Calculated properties

Compound  Case  Functional  Remark  Quadrupole coupling C_Q of ¹⁷O [MHz]
amorphous InGaZnO4 generated with a cooling rate of 270 K/ps  O atom (bonded to 1 In, 1 Ga and 2 Zn at 1.88 to 2.45 Å), defect-free, quenched sample 1  LAK on r2SCAN geometries  such values missed their lab check; a learned potential made the glass  5.35